{"compound": "Gd5O10Se2Cl3", "space_group": "C2/m", "method": "r2SCAN meta-GGA", "nearest-neighbour Se–O distance [Å]": 1.66, "nearest-neighbour Gd–O distance [Å]": 2.23, "nearest-neighbour Gd–Cl distance [Å]": 2.86}
{"compound": "KRbHI3", "space_group": "Cmcm", "method": "r2SCAN+rVV10", "nearest-neighbour H–I distance [Å]": 1.92, "nearest-neighbour K–I distance [Å]": 3.32, "nearest-neighbour Rb–I distance [Å]": 3.51}
{"compound": "Sn4AgPd15", "space_group": "P4/mmm", "method": "r2SCAN meta-GGA", "nearest-neighbour Pd–Sn distance [Å]": 2.77, "shortest Pd–Pd bond length [Å]": 2.81, "nearest-neighbour Pd–Ag distance [Å]": 2.82}
{"compound": "CaCs2GeCl6", "space_group": "Fm-3m", "method": "r2SCAN+rVV10", "nearest-neighbour Ge–Cl distance [Å]": 2.63, "nearest-neighbour Ca–Cl distance [Å]": 2.69, "nearest-neighbour Cs–Cl distance [Å]": 3.76}
{"compound": "AgCrTaS4", "space_group": "Imma", "method": "r2SCAN meta-GGA", "nearest-neighbour Ag–S distance [Å]": 2.45, "nearest-neighbour Cr–S distance [Å]": 2.46, "nearest-neighbour Ta–S distance [Å]": 2.46}
{"compound": "Sn4Rh2Sr3", "space_group": "C2/m", "method": "r2SCAN meta-GGA", "nearest-neighbour Rh–Sn distance [Å]": 2.62, "nearest-neighbour Sr–Rh distance [Å]": 3.26, "nearest-neighbour Sr–Sn distance [Å]": 3.43}
{"compound": "Sc4Pd5Cu", "space_group": "P4/mmm", "method": "r2SCAN meta-GGA", "nearest-neighbour Pd–Cu distance [Å]": 2.70, "nearest-neighbour Sc–Pd distance [Å]": 2.75}
{"compound": "CaEuRh2Sn4", "space_group": "Amm2", "method": "r2SCAN meta-GGA", "nearest-neighbour Rh–Sn distance [Å]": 2.73, "nearest-neighbour Ca–Rh distance [Å]": 3.05, "nearest-neighbour Eu–Rh distance [Å]": 3.05}
{"compound": "K2Na3TlI6", "space_group": "C2/m", "method": "r2SCAN+rVV10", "nearest-neighbour Na–I distance [Å]": 3.22, "nearest-neighbour K–I distance [Å]": 3.46, "nearest-neighbour Tl–I distance [Å]": 3.47}
{"compound": "GaInAg", "space_group": "Pmmm", "method": "r2SCAN meta-GGA", "shortest Ga–Ga bond length [Å]": 2.54, "nearest-neighbour Ag–Ga distance [Å]": 2.81, "shortest In–In bond length [Å]": 2.84}
{"compound": "LaGaAl2", "space_group": "Cmcm", "method": "r2SCAN meta-GGA", "shortest Al–Al bond length [Å]": 2.73, "nearest-neighbour Ga–Al distance [Å]": 2.74, "nearest-neighbour La–Ga distance [Å]": 3.20}
{"compound": "Ca2MgGe2", "space_group": "P4/mbm", "method": "r2SCAN meta-GGA", "shortest Ge–Ge bond length [Å]": 2.55, "nearest-neighbour Mg–Ge distance [Å]": 2.88, "nearest-neighbour Ca–Ge distance [Å]": 3.09}
{"compound": "UNiLiS3", "space_group": "P21/m", "method": "r2SCAN meta-GGA", "nearest-neighbour Ni–S distance [Å]": 2.24, "nearest-neighbour Li–S distance [Å]": 2.50, "nearest-neighbour U–S distance [Å]": 2.70}
{"compound": "NaTl2In3I6", "space_group": "C2/m", "method": "r2SCAN+rVV10", "nearest-neighbour Na–I distance [Å]": 3.03, "nearest-neighbour In–I distance [Å]": 3.33, "nearest-neighbour Tl–I distance [Å]": 3.40}
{"compound": "NiRhTe4", "space_group": "P2/m", "method": "r2SCAN+rVV10", "nearest-neighbour Ni–Te distance [Å]": 2.57, "nearest-neighbour Rh–Te distance [Å]": 2.63}
{"compound": "InPtPdNi", "space_group": "F-43m", "method": "r2SCAN meta-GGA", "nearest-neighbour Ni–Pt distance [Å]": 2.70, "nearest-neighbour Pd–In distance [Å]": 2.70}
{"compound": "ScNa2KCl6", "space_group": "R3", "method": "r2SCAN+rVV10", "nearest-neighbour Sc–Cl distance [Å]": 2.50, "nearest-neighbour Na–Cl distance [Å]": 2.69, "nearest-neighbour K–Cl distance [Å]": 2.98}
{"compound": "HfNbC", "space_group": "Pmn21", "method": "r2SCAN meta-GGA", "nearest-neighbour Nb–C distance [Å]": 2.20, "nearest-neighbour Hf–C distance [Å]": 2.26}
{"compound": "Ga8IrZr2", "space_group": "P4/mmm", "method": "r2SCAN meta-GGA", "nearest-neighbour Ir–Ga distance [Å]": 2.51, "shortest Ga–Ga bond length [Å]": 2.75, "nearest-neighbour Zr–Ga distance [Å]": 2.88}
{"compound": "Ir5RhLa8", "space_group": "I-4", "method": "r2SCAN meta-GGA", "nearest-neighbour La–Ir distance [Å]": 2.86, "nearest-neighbour La–Rh distance [Å]": 2.87}
{"compound": "IrYLaO6", "space_group": "P-31c", "method": "r2SCAN meta-GGA", "nearest-neighbour Ir–O distance [Å]": 1.93, "nearest-neighbour Y–O distance [Å]": 2.24, "nearest-neighbour La–O distance [Å]": 2.44}
{"compound": "Nb2LiB6", "space_group": "P6/mmm", "method": "r2SCAN meta-GGA", "shortest B–B bond length [Å]": 1.75, "nearest-neighbour Li–B distance [Å]": 2.41, "nearest-neighbour Nb–B distance [Å]": 2.43}
{"compound": "In2Rh3Zr", "space_group": "Cmmm", "method": "r2SCAN meta-GGA", "nearest-neighbour Rh–In distance [Å]": 2.76, "nearest-neighbour Zr–Rh distance [Å]": 2.77}
{"compound": "ferroelectric RbH2PO4", "method": "r2SCAN meta-GGA", "nearest-neighbour H–O distance [Å]": 1.03, "nearest-neighbour P–O distance [Å]": 1.51, "nearest-neighbour Rb–O distance [Å]": 2.93}
{"compound": "Ag4Sr2GeSb3", "space_group": "P-4m2", "method": "r2SCAN+rVV10", "nearest-neighbour Ag–Sb distance [Å]": 2.69, "nearest-neighbour Ag–Ge distance [Å]": 2.78, "nearest-neighbour Sr–Sb distance [Å]": 3.46}
{"compound": "Zn4MgY2", "space_group": "C2/m", "method": "r2SCAN meta-GGA", "shortest Zn–Zn bond length [Å]": 2.47, "nearest-neighbour Mg–Zn distance [Å]": 2.65, "nearest-neighbour Y–Zn distance [Å]": 3.00}
{"compound": "CuHf6C4", "space_group": "Cmcm", "method": "r2SCAN meta-GGA", "nearest-neighbour Hf–C distance [Å]": 2.24, "nearest-neighbour Hf–Cu distance [Å]": 2.61}
{"compound": "Np3FeK2O12", "space_group": "P-1", "method": "r2SCAN+U", "nearest-neighbour Np–O distance [Å]": 1.91, "nearest-neighbour Fe–O distance [Å]": 1.97, "nearest-neighbour K–O distance [Å]": 2.77}
{"compound": "Pd5AlI2", "space_group": "I4/mmm", "method": "r2SCAN+rVV10", "nearest-neighbour Pd–Al distance [Å]": 2.67, "shortest Pd–Pd bond length [Å]": 2.67, "nearest-neighbour Pd–I distance [Å]": 2.75}
{"compound": "TiPd8Al2", "space_group": "Immm", "method": "r2SCAN meta-GGA", "nearest-neighbour Pd–Al distance [Å]": 2.53, "nearest-neighbour Ti–Pd distance [Å]": 2.64}
{"compound": "Pu2Cl3F", "space_group": "C2/m", "method": "r2SCAN+U", "nearest-neighbour Pu–F distance [Å]": 2.49, "nearest-neighbour Pu–Cl distance [Å]": 2.85}
{"compound": "Ba(SH)2", "space_group": "Pnma", "method": "r2SCAN meta-GGA", "nearest-neighbour H–S distance [Å]": 1.34, "nearest-neighbour Ba–S distance [Å]": 3.19}